Computed values

Within HSE06 at r2SCAN's lattice, the (H_i–N_i) defect complex in silicon (charge 0, C1 symmetry, local vibrational mode: the 2nd highest of 4, a bend or wag of H across its bond to N) (remark: the structure may be metastable in r2SCAN) is found to have an ω_harm (64-site cell, 1 k-point) of 1236 cm-1.
Within r2SCAN+rVV10, a loss peak (mostly the O-H stretch of weakly hydrogen-bonded OH bonded to Si; the lower in wavenumber of 2 such) in the infrared difference spectrum (after less before, reacting groups only, field normal to the surface, 20 cm-1 line width) of the step O-H* + O-MoCl4* → (O)2MoCl3* + HCl (earlier: MoCl5 binds at O-H and loses Cl as HCl) on SiO2 (amorphous, surface OH: 4.1 nm⁻²) (lateral cell size 1.5 nm²) (remark: such values missed their lab check in r2SCAN+rVV10; one small patch, and a learned potential made the glass; the product may have lower forms) is found to have a harmonic vibrational frequency of 3585 cm-1.
The band of the Hf-O stretch of OH bonded to Hf (3 modes per cell) on hydroxyl-terminated monoclinic HfO2(-111) with 2.3 terminal and 2.3 bridged OH per nm² plus 2.3 coadsorbed H2O per nm² (lateral cell size 1.3 nm²) was studied in r2SCAN+rVV10 (remark: such values missed their lab check in r2SCAN+rVV10; less sure, as it couples to atoms that were held), where its ω_harm (intensity-weighted mean) equals 488 cm-1 and its harmonic freq. (deuterated, H → D) equals 462 cm-1.
C on Si's site next to interstitial O in β-Si3N4 [P63/m] (charge -2, C1 symmetry, local vibrational mode: the highest of 2 found about its light atoms, shared by the defect's O and C) was studied in PBEsol at r2SCAN's lattice (remark: further local modes may be missing), where its harmonic frequency equals 1603 cm-1.
Within r2SCAN+rVV10, a gain peak (mostly the umbrella of CH3 bonded to Si) in the infrared difference spectrum (after less before, reacting groups only, field normal to the surface, 20 cm-1 line width) of the step O-H* + SiMe3(NMe2) → O-SiMe3* + HNMe2 on hydroxylated α-Al2O3(0001), with 15.3 bridging OH per nm² (1.4 nm² cell) (remark: such values missed their lab check in r2SCAN+rVV10; the product may have lower forms) is found to have a harmonic vibrational frequency of 1251 cm-1.
The (Ti_Si–H_i) defect complex in 4H-silicon carbide (4H polytype, charge -1, Cs symmetry, local vibrational mode: the 2nd highest of 3) was studied in HSE06 at r2SCAN's lattice, where its harmonic frequency equals 1314 cm-1.
Within HSE06 at r2SCAN's lattice, the (H_i–H_i) defect complex in cubic boron arsenide [F-43m] (charge 0, C3v symmetry, local vibrational mode: the 3rd highest of 6, a bend or wag of H across its bond to B, 2-fold degenerate) (remark: the cell may be too small) is found to have an ω_harm (64-site cell, 1 k-point) of 1122 cm-1.
A gain peak (mostly the antisymmetric C-H stretch of CH3 bonded to Si) in the infrared difference spectrum (after less before, reacting groups only, field normal to the surface, 20 cm-1 line width) of the step Ge-H* + SiMe3(NMe2) → Ge-SiMe3* + HNMe2 on 2×1-reconstructed (100) face of germanium with one hydrogen atom chemisorbed on every dimer atom (lateral cell size 1.3 nm²) was studied in r2SCAN+rVV10 (remark: the product may have lower forms), where its harmonic vibrational frequency equals 3087 cm-1.